{"formula": "beta-Si3N4", "sg": "P63/m", "case": "Sn on Si's site, charge -2, Sn relaxed off the site, like an interstitial beside a vacancy, no free-carrier scattering, 1e20 defects/cm³", "xc": "HSE06 (partly with r²SCAN force constants) + T-matrix and Boltzmann transport", "remark": "the same calculation in r2SCAN missed its lab check on dopants that give free carriers; the defect's scattering is probably a little low; this method makes the pure crystal's conductivity far too high", "lattice thermal conductivity perpendicular to the c axis at 300 K [W/(m K)]": 50.9, "κph(300 K) along c [W/(m K)]": 86.8}
{"formula": "3C-SiC", "case": "Sc_C center, charge state +1, off-site Sc (interstitial–vacancy-like), free-carrier scattering neglected, defect concentration 1×10²⁰ cm⁻³", "xc": "HSE06 (partly with r²SCAN force constants) + T-matrix and Boltzmann transport", "remark": "the same calculation in r2SCAN missed its lab check on dopants that give free carriers; the defect's scattering is probably a little low; may not be converged in the phonon mesh; from a small supercell, whose images affect the defect strongly", "lattice thermal conductivity at 300 K with a boundary scattering length of 20 nm [W/(m K)]": 24.6, "lattice thermal conductivity at 300 K with a boundary scattering length of 100 nm [W/(m K)]": 46.7, "lattice thermal conductivity at 300 K with a boundary scattering length of 1000 nm [W/(m K)]": 80.3}
{"formula": "diamond (C)", "case": "Si_C center, electrically neutral, 1x10^20 defects/cc", "xc": "HSE06 (partly with r²SCAN force constants) + T-matrix and Boltzmann transport", "remark": "the same calculation in r2SCAN missed its lab check", "lattice thermal conductivity at 300 K with defect scattering from the mass difference only [W/(m K)]": 1200, "lattice thermal conductivity κL at 300 K including only the force-constant perturbation of the defect [W/(m K)]": 1390}
{"formula": "wurtzite BeO", "sg": "P63mc", "case": "C on Be's site, charge -4, C relaxed off the site, like an interstitial beside a vacancy, no free-carrier scattering, 1e20 defects/cm³, averaged over directions", "xc": "HSE06 (partly with r²SCAN force constants) + T-matrix and Boltzmann transport", "remark": "the same calculation in r2SCAN missed its lab check on dopants that give free carriers; the defect's scattering is probably a little low", "lattice thermal conductivity at 300 K with a boundary scattering length of 20 nm [W/(m K)]": 31.7, "lattice thermal conductivity at 300 K with a boundary scattering length of 100 nm [W/(m K)]": 52.3, "lattice thermal conductivity at 300 K with a boundary scattering length of 1000 nm [W/(m K)]": 72.7}
{"formula": "wurtzite GaN", "sg": "P63mc", "case": "P on Ga's site, charge +2, no free-carrier scattering, averaged over directions", "xc": "PBEsol (partly with r²SCAN force constants) + T-matrix and Boltzmann transport", "remark": "the same calculation in r2SCAN missed its lab check on dopants that give free carriers; the defect's scattering is probably a little low", "κph (T = 300 K, n_def = 1 × 10¹⁷ cm⁻³) [W/(m K)]": 224, "κ_lat(300 K) at a defect concentration of 1×10¹⁸ cm⁻³ [W/(m K)]": 221, "κL at 300 K with 1 × 10¹⁹ defects/cm³ [W/(m K)]": 201, "lattice thermal conductivity (LTC) with 1 × 10^20 defects/cm^3 at T = 300 K [W/(m K)]": 140, "lattice thermal conductivity (LTC) with 1 × 10^21 defects/cm^3 at T = 300 K [W/(m K)]": 69.2}
{"formula": "zincblende InP", "case": "O_P center, q = -1, n_def = 1 × 10²⁰ cm⁻³, no scattering by free carriers", "xc": "PBEsol (partly with r²SCAN force constants) + T-matrix and Boltzmann transport", "remark": "the same calculation in r2SCAN missed its lab check on dopants that give free carriers; the defect's scattering is probably a little low; from a small supercell, whose images affect the defect strongly", "lattice thermal conductivity κL at 300 K including only the force-constant perturbation of the defect [W/(m K)]": 24.5}
{"formula": "MgO", "sg": "Fm-3m", "case": "Li_i center, q = +1, n_def = 1 × 10²⁰ cm⁻³, no scattering by free carriers", "xc": "r²SCAN + T-matrix and Boltzmann transport", "remark": "this method missed its lab check on dopants that give free carriers; the defect's scattering is probably a little low", "lattice thermal conductivity at 300 K with a boundary scattering length of 20 nm [W/(m K)]": 16.2, "lattice thermal conductivity at 300 K with a boundary scattering length of 100 nm [W/(m K)]": 25.4, "lattice thermal conductivity at 300 K with a boundary scattering length of 1000 nm [W/(m K)]": 34.6}
{"formula": "zinc-blende GaP", "sg": "F-43m", "case": "interstitial F, charge -1, no free-carrier scattering", "xc": "HSE06 (partly with r²SCAN force constants) + T-matrix and Boltzmann transport", "remark": "the same calculation in r2SCAN missed its lab check on dopants that give free carriers; the defect's scattering is probably a little low", "κph (T = 300 K, n_def = 1 × 10¹⁷ cm⁻³) [W/(m K)]": 113, "κ_lat(300 K) at a defect concentration of 1×10¹⁸ cm⁻³ [W/(m K)]": 109, "κL at 300 K with 1 × 10¹⁹ defects/cm³ [W/(m K)]": 88.8, "lattice thermal conductivity (LTC) with 1 × 10^20 defects/cm^3 at T = 300 K [W/(m K)]": 50.4, "lattice thermal conductivity (LTC) with 1 × 10^21 defects/cm^3 at T = 300 K [W/(m K)]": 22.4}
{"formula": "zincblende GaAs", "sg": "F-43m", "case": "Cl_As center, q = +2, n_def = 1 × 10²⁰ cm⁻³, no scattering by free carriers", "xc": "PBEsol (partly with r²SCAN force constants) + T-matrix and Boltzmann transport", "remark": "the same calculation in r2SCAN missed its lab check on dopants that give free carriers; the defect's scattering is probably a little low", "lattice thermal conductivity at 300 K with a boundary scattering length of 20 nm [W/(m K)]": 4.62, "lattice thermal conductivity at 300 K with a boundary scattering length of 100 nm [W/(m K)]": 7.97, "lattice thermal conductivity at 300 K with a boundary scattering length of 1000 nm [W/(m K)]": 12.4}
{"formula": "alpha-Ga2O3", "sg": "R-3c", "case": "As_Ga center, defect charge q = 0, n_def = 1 × 10^20 cm^-3, orientation-averaged", "xc": "HSE06 (partly with r²SCAN force constants) + T-matrix and Boltzmann transport", "remark": "the same calculation in r2SCAN missed its lab check; may not be converged in the phonon mesh", "lattice thermal conductivity at 300 K with a boundary scattering length of 20 nm [W/(m K)]": 5.23, "lattice thermal conductivity at 300 K with a boundary scattering length of 100 nm [W/(m K)]": 7.51, "lattice thermal conductivity at 300 K with a boundary scattering length of 1000 nm [W/(m K)]": 10.5}
{"formula": "diamond cubic Si", "case": "Sc_Si center, Sc relaxes away from the ideal site, net defect charge +1, phonon scattering by carriers not included", "xc": "r²SCAN + T-matrix and Boltzmann transport", "remark": "this method missed its lab check on dopants that give free carriers; rough, as it's largely extrapolated to long waves; rough, as its electronic state depends on the k-points; rough, as an atom is too loosely held to be harmonic; sensitive to a small gap between the defect's levels", "lattice thermal conductivity (LTC) with 1 × 10^21 defects/cm^3 at T = 300 K [W/(m K)]": 17.7}
{"formula": "alpha-Al2O3", "sg": "R-3c", "case": "N_O center, defect charge -1, conc. 1E20 cm-3, w/o free-carrier scattering, directional avg.", "xc": "r²SCAN + T-matrix and Boltzmann transport", "remark": "this method missed its lab check on dopants that give free carriers; the defect's scattering is probably a little low", "lattice thermal conductivity at 300 K with a boundary scattering length of 20 nm [W/(m K)]": 12.7, "lattice thermal conductivity at 300 K with a boundary scattering length of 100 nm [W/(m K)]": 21.6, "lattice thermal conductivity at 300 K with a boundary scattering length of 1000 nm [W/(m K)]": 32.2}